{"compound": "EtSH adsorbed on bare amorphous HfO2", "system": "coverage 0.84 per nm², reacted: split into C2H5S (on Hf) and H (on O), 1 S-H bond opened", "method": "rev-vdW-DF2//r²SCAN+rVV10", "remark": "not checked against measurements; one small patch, and a learned potential made the glass; other products may be lower", "reaction energy for chemisorption from the gas, with reaction at the surface (negative = exothermic) [eV]": -1.85}
{"compound": "alpha-quartz silicon dioxide", "space_group": "P3_221", "system": "B(i), N↑ − N↓ equivalent to 0 μB at q = +1 and 1 μB at q = 0, higher-lying local minimum at q = +1", "method": "DD-r²SCAN", "remark": "one charge is never the lowest (negative U); such values missed their lab check", "luminescence band width at 0 K for capture of an electron by the defect with charge +1 [eV]": 0.65, "emission bandwidth at 0 K for hole capture by a center of charge 0 [eV]": 0.63}
{"compound": "V_C near the interface of SiO2 on the 4H polytype of SiC, (11-20) face", "system": "distance to interface 1: 0.7 Å, within 4H-SiC, site coordination: 4 Si", "method": "HSE06", "remark": "one site in one model; the defect moves or rebonds away from this site; includes a wider rearrangement of the stack; this method missed its lab check; includes rebonding", "E_opt(+1 → 0) above EV of 4H-SiC [eV]": 3.33, "E(q = 0, geometry of q = +1) − E(q = 0, relaxed geometry) [eV]": 1.94, "mass-weighted structural difference between the equilibrium geometries in charge states +1 and 0 [amu^½ Å]": 21.7}
{"compound": "elemental silicon (Si)", "system": "Rh(i), charge +1, spin 1, about Td symmetry, nucleus: Rh with 10 Si at 2.45 to 2.75 Å, part of the defect and with the most spin", "method": "r²SCAN on HSE06 geometries", "net unpaired spin inside the atomic Voronoi polyhedron [electrons]": 0.693}
{"compound": "bare (111) face of Cu2O", "system": "surface Cu atom (bonded to O, and to Cl of the adsorbate; 0.8 Å below the adsorbate-free surface's top heavy atom; one of 2 alike) beside reacted Si2Cl6 (split into Cl4Si2 (on Cu and O) and 2 × Cl (on Cu)), surface coverage 0.81 nm⁻²", "method": "r²SCAN on r²SCAN+rVV10 geometries", "remark": "another termination may be more stable; the surface is metastable, as it has a lower form; other products may be lower", "Cu Bader charge (ground state) [e]": 0.51, "final-state Bader charge of Cu, including the core-hole charge [e]": 1.07, "CLS_max − CLS_min for Cu 2p3/2 over like atoms (initial state) [eV]": 0.42}
{"compound": "baddeleyite (zirconium oxide)", "system": "Os(Zr), charge 0, spin 1, about C1 symmetry, nucleus: Zr with 7 O at 2.06 to 2.33 Å, 3.36 Å from the atom with the most spin", "method": "HSE06", "remark": "not checked against measurements", "⁹¹Zr quadrupole coupling constant CQ [MHz]": -26.1, "EFG asymmetry (Vxx − Vyy)/Vzz": 0.36}
{"compound": "orthorhombic rhodium monosilicide (RhSi)", "space_group": "Pnma", "system": "Mo(Rh)", "method": "r²SCAN", "Bader charge on Mo [e]": 0.38, "μ(Mo) [μB]": 0.69, "defect relaxation volume [Å³]": 3.6, "nearest Mo–Si separation [angstrom]": 2.47, "nearest Mo–Rh separation [angstrom]": 2.84}
{"compound": "cubic iridium (Ir)", "space_group": "Fm-3m", "system": "Cd diffusion by exchange with a vacancy, Ir-site substitutional–vacancy pair, vacancy also on the Ir site", "method": "PBEsol on r²SCAN geometries", "remark": "not checked against measurements", "activation energy for migration in three dimensions [eV]": 2.71, "highest saddle-point energy for solute jumps, relative to the most stable solute–vacancy pair [eV]": 0.89, "solute–vacancy binding energy (positive = attractive) [eV]": 0.26}